clean Si-Co-Si trilayer-terminated CoSi₂(111), N atom (bonded to N and C, and to Si of the surface) of intact adsorbed benzotriazole, surface coverage 0.91 nm⁻²
functional: PBEsol ΔSCF on r2SCAN+rVV10 geometries
remark: its lab check passed, but had no case like this
binding energy of the N 1s photoemission line (zero at the Fermi level, calibrated using one measured line): 400.13 eV

gas-phase oxidative addition CuCp + SiH4 → CuH(SiH3)Cp
functional: PBE0-D3(BJ)//ωB97X-D3(BJ)
remark: the same calculation in ωB97M-V missed its lab check on activation energies; part of the path wasn't followed, so the barrier may be higher
transition-state enthalpy at 298 K relative to the separated reactants, triplet path: 158.4 kJ mol⁻¹